| compound | symmetry | case | functional | remark | result |
|---|---|---|---|---|---|
| Y2PtZn3 | Pmm2 | neutral Zn vacancy (next to 3 Zn), 24-atom cell, from the pure elements | DFT (LDA) | doubtful: it includes the strain energy of another functional's geometry | defect formation energy 1.6 eV |
| Ti2ZnN MAX phase | - | - | SOGGA | - | electronic density of states near the Fermi level (within about 0.4 eV) 0.549 states/eV per atom |